Simulation summary

Formula; Symmetry; Case; Functional; Remark; Isotropic hyperfine parameter a for ¹¹B [MHz]; Dipolar hyperfine coupling T of ¹¹B (A∥ = a_iso + 2T) [MHz]
h-BN; P6₃/mmc; carbon-on-boron substitution next to a carbon-on-nitrogen substitution (C_B–C_N), at the measured lattice, charge +1, spin 1/2, about C2v symmetry, nucleus: B with 2 N at 1.43 Å and 1 C at 1.54 Å, 1.54 Å from the atom with the most spin, mean of 2 alike; HSE06 hybrid DFT; in a test radical the isotropic part was over 25% off the all-electron value; -18.7; 1.19